1. Sc<sub>2</sub>Pd<sub>2</sub>Ge<sub>3</sub> in Cmcm, orthorhombic, (010) surface, 8.8-Å-thick slab: HSEsol work function 4.62 eV
2. NbRh2Zn in I4/mmm, neutral Nb-on-Zn antisite, 32-atom cell: r2SCAN+SOC density of states within about 0.4 eV of the Fermi level 0.433 states/eV per atom
3. BaMg<sub>2</sub>Au<sub>2</sub> in I4/mmm, tetragonal: r²SCAN lattice constant a 4.458 Å, lattice constant c 12.70 Å
4. Sc<sub>4</sub>InBiO in P2<sub>1</sub>/m, monoclinic: v2-sregTM density of states within about 0.4 eV of the Fermi level 0.788 states/eV per atom
5. HfZr<sub>2</sub> in P6/mmm, hexagonal, (10-10) surface, 8.6-Å-thick slab: HSE work function 3.17 eV
6. V<sub>3</sub>W<sub>3</sub>Mo<sub>2</sub> in Immm, orthorhombic, (100) surface, 7.7-Å-thick slab: HSE (remark: doubtful: it includes the strain energy of another functional's geometry) surface energy 3.76 J/m2
7. Ir<sub>2</sub>B<sub>3</sub> in P6<sub>3</sub>/mmc, hexagonal: GGA-PBEsol bulk modulus 307 GPa
8. LaAg<sub>5</sub> in P6/mmm, hexagonal, point defect Cu<sub>Ag</sub> (6-fold site), 1 of 30 replaced: HSE density of states within about 0.4 eV of the Fermi level 0.499 states/eV per atom
9. Gd<sub>6</sub>FeBi<sub>2</sub> in P-62m, hexagonal, point defect Sb<sub>Bi</sub>, 1 of 6 replaced: PBEsol+DMFT largest lasting moment of a d shell in the paramagnet 0.608 μB, largest instantaneous moment of a d shell 1.964 μB
10. CoAg<sub>2</sub>Cu<sub>2</sub> in I4/mmm, tetragonal, (001) surface, 9.0-Å-thick slab: r²SCAN work function 4.43 eV
11. Sr<sub>2</sub>CuGe<sub>2</sub>O<sub>7</sub> in P-42<sub>1</sub>m, tetragonal: r²SCAN calculated band gap 0.86 eV
12. Sr<sub>3</sub>Cd<sub>2</sub>P<sub>4</sub> in C2/m, monoclinic, (010) surface, 6.4-Å-thick slab: HSEsol (remark: doubtful: the cells may differ in a second way, such as a distortion that only some of them made, so their differences needn't come from the stated change) electron affinity 3.37 eV
13. Ga<sub>4</sub>NPAs<sub>2</sub> in Amm2, orthorhombic, neutral point defect V<sub>As</sub>, 32-atom supercell, referenced to the pure elements: SevenNet-0 (machine-learned potential) formation energy 1.33 eV
14. Nb3Ru in Cmcm, (001) surface, 9.0 Å film: MS-B86bl density of states within about 0.2 eV of the Fermi level 0.952 states/eV per atom
15. WSTe in Pmma, orthorhombic, 2D sheet, thickness of 3 layers: HSE06+D3 calculated smallest direct gap 1.616 eV
16. Cs3MnH5 in I4/mcm, neutral Li interstitial, 36-atom cell: r²SCAN largest shift of a host atom 1.246 Å